Formula; Symmetry; Functional; Remark; Result
ScSi(111)/bcc W(110) interface, lattice match 2; -; r2SCAN+rVV10; -; "work per unit area to separate the interface into two free surfaces 3.81 J/m²; shortest interfacial contact distance 2.47 angstrom; Φ(film) − Φ(substrate) -0.883 eV"
Mo0.25W0.75Te2 on phosphorene; -; r2SCAN+rVV10 with HSE06 band edges; this method failed a lab check: barrier for holes; ΔEv (bottom layer relative to the top layer) -0.475 eV
δ-NbN(100)/B2O3(10-11) interface, lattice match 2; -; r2SCAN+rVV10; this method failed a lab check: work of separation; work per unit area to separate the interface into two free surfaces 0.650 J/m²
Te(10-10) covered by TaN(10-10) [P-6m2]; -; r2SCAN+rVV10 with HSE06 band edges; this method failed a lab check: a barrier's change between two metals on one substrate; "Schottky barrier Φn 0.517 eV; Schottky barrier Φp -0.105 eV"
ScFeGe; P-62m; r2SCAN; -; net spin moment 0.00 Bohr magnetons per atom
InAs1−xPx (x = 0.5625)/In0.3125Al0.4375Ga0.25As heterojunction on a (001) In0.3125Al0.4375Ga0.25As substrate; -; HSE06 + spin-orbit coupling; -; "ΔEc (second layer relative to the first layer) 0.441 eV; ΔEv (first layer relative to the second layer) 0.113 eV; theoretical band gap of the first layer 0.907 eV; theoretical band gap of the second layer 1.46 eV"
Sn(100)/rock salt-type CaO(110) interface; -; r2SCAN+rVV10; this method failed a lab check: a work of adhesion's change between two substrates; "reversible work per unit area to separate the interface into two free surfaces 1.13 J/m²; Wad (capped at 2γ_metal) 1.13 J/m²; contact angle (CA) 25.6 deg"
C2/m TaAs2(20-1) on C2/c Ta2O5(110); -; r2SCAN+rVV10 with HSE06 band edges; this method failed a lab check: a barrier's change between two metals on one substrate; "Schottky barrier Φn 1.91 eV; Schottky barrier Φp 2.78 eV"
YH2(111)/CeO2(111) interface; -; r2SCAN+rVV10; -; "shortest interfacial contact distance 2.13 angstrom; dipole-induced potential shift at the interface -1.68 eV"
Fm-3m Al(111) on Fm-3m RbBr(100); -; r2SCAN+rVV10 with HSE06 band edges; this method failed a lab check: a barrier's change between two metals on one substrate; "Schottky barrier Φn 2.30 eV; Schottky barrier Φp 3.06 eV"
Fd-3m Si(100) on I41/a BaWO4(001); -; r2SCAN+rVV10; -; "work per unit area to separate the interface into two free surfaces 0.927 J/m²; shortest interfacial contact distance 1.77 angstrom; dipole-induced potential shift at the interface 1.47 eV"
Fm-3m Al(111) on R-3m Sb2Te2Se(0001); -; r2SCAN+rVV10; this method failed a lab check: work of separation; work per unit area to separate the interface into two free surfaces 0.477 J/m²
NaNO3(0001) covered by Au(111); -; r2SCAN+rVV10 with HSE06 band edges; this method failed a lab check: a barrier's change between two metals on one substrate; "Schottky barrier Φn 1.43 eV; Schottky barrier Φp 3.70 eV"
BaMg2Sb2(0001) covered by HfB2(0001); -; r2SCAN+rVV10 with HSE06 band edges; this method failed a lab check: a barrier's change between two metals on one substrate; "Schottky barrier Φn 0.0140 eV; Schottky barrier Φp 1.15 eV"
SrPtGa; P213; r2SCAN; -; bulk modulus K 64 GPa
La2Si2O7(001)/AlAs(100) heterojunction, lattice match 2; -; r2SCAN+rVV10 with HSE06 band edges; -; "ΔEv (film relative to the substrate) -3.77 eV; ΔEc (film relative to the substrate) 1.20 eV"